First-principles data

- AgGaTe₂ (space group I4̄2d): r2SCAN+SOC (remark: The undoped crystal's own electrons and holes change the coefficient by 10 μV/K or more up to 10¹⁸ per cm³ at 900 K, and the second set's often at heavier doping and lower temperature too. Those values hang on the gap, and on giving electrons and holes the same relaxation time. r2SCAN usually makes a gap too narrow. HSE06 gives these bands a gap of 1.05 eV) Seebeck coefficient at zero doping and 600 K with 1/τ(E) ∝ DOS(E) -528 μV/K, Seebeck coefficient at zero doping and 900 K with 1/τ(E) ∝ DOS(E) -352 μV/K
- tetragonal WSi₂: HSE06+SOC Seebeck coefficient at zero doping and 300 K with 1/τ(E) ∝ DOS(E) 1 μV/K, Seebeck coefficient at zero doping and 600 K with 1/τ(E) ∝ DOS(E) 2 μV/K, Seebeck coefficient at zero doping and 900 K with 1/τ(E) ∝ DOS(E) 1 μV/K
- Ba₂ZrTiS₆ (space group R3̄m): r2SCAN+SOC (remark: The undoped crystal's own electrons and holes change the coefficient by 10 μV/K or more up to 10¹⁸ per cm³ at 300 K, up to 10¹⁹ at 600 K and up to 10²⁰ at 900 K, and the second set's often at heavier doping and lower temperature too. Those values, of which some even have their sign reversed, hang on the gap, and on giving electrons and holes the same relaxation time. r2SCAN usually makes a gap too narrow. HSE06 gives these bands a gap of 0.64 eV) Seebeck coefficient at zero doping and 300 K with 1/τ(E) ∝ DOS(E) -290 μV/K, Seebeck coefficient at zero doping and 600 K with 1/τ(E) ∝ DOS(E) -172 μV/K, Seebeck coefficient at zero doping and 900 K with 1/τ(E) ∝ DOS(E) -126 μV/K
- KTlO (space group C2/m): r2SCAN+SOC Seebeck coefficient at zero doping and 900 K with 1/τ(E) ∝ DOS(E) -829 μV/K